Computed values

Compound  Space group  System  Functional  Remark  Result
trigonal Cd₂SeTe(112̄0) slab  P3m1  4.4 Å thick film  PBEsol  -  VBM depth below vacuum 5.7 eV
triclinic BiSbTe₃  P1  neutral Bi_Sb center (site 3 of 3), 30-atom simulation cell, with respect to the elemental phases  PET-MAD-S 1.6+D3(BJ) (machine-learned potential)  -  defect formation energy -0.3 eV
Ru4Co2Cu2Al7  Cm  -  PBEsol  -  E_f -0.3 eV/atom
rhombohedral Cd₂SSe(112̄0) slab  R3m  6.3 Å thick film  PBEsol  -  VBM depth below vacuum 5.7 eV
orthorhombic InAl₂P₃  Imm2  neutral Al_In center, supercell of 30 atoms  HSE06@PBE  -  computed largest energy gap near the Fermi level 2.277 eV; computed E_gap (HOMO-LUMO) 2.277 eV
orthorhombic zinc monoantimonide(010) slab  -  11.5 Å thick film  PBEsol  -  γ_surf 0.4 J/m^2
monoclinic Mo₄Se₃Te₅  Pm  -  r2SCAN+rVV10  doubtful: it includes the strain energy of another functional's geometry  E_f -0.4 eV/atom
W₂Se₃S  -  ultrathin sheet  HSEsol  doubtful  electron affinity (EA) 3.3 eV